Simulation summary

r2SCAN+rVV10 gives the (103) surface of CdAlBS4 (I-4) a surface energy σ of 0.75 J/m^2.

DFT-r2SCAN predicts that Ta$_{3}$Fe$_{4}$AlSb$_{2}$ (010) (Imm2) (nonmagnetic calculation) has a surface energy σ of 1.91 J/m^2.

DD-r2SCANH with spin-orbit coupling gives CdAlSbSe (R3m) a calculated VBM–CBM gap of 1.26 eV.

r2SCAN+rVV10 gives InGa$_{2}$Hf$_{3}$Se$_{9}$ (P$\bar{3}$1m) a bulk elastic modulus of 33 GPa.